Computed values

Compound & Method & Valence offset (film less substrate) [eV] & Conduction offset (film less substrate) [eV] & observed \\
\hline
CaBr₂ (110) covered by Si₂N₂O (010) & r2SCAN+rVV10 with HSE06 band edges & -0.68 & 0.08 & - \\
Fd-3m Si(110) on Pbca HfO2(010) & r2SCAN+rVV10 with HSE06 band edges & 4.34 & -0.55 & the interface of Si with HfO2: valence band offset = 2.5 eV (in size, film, internal photoemission), conduction band offset = 2 eV (HfO2's edge is the higher, film, internal photoemission) \\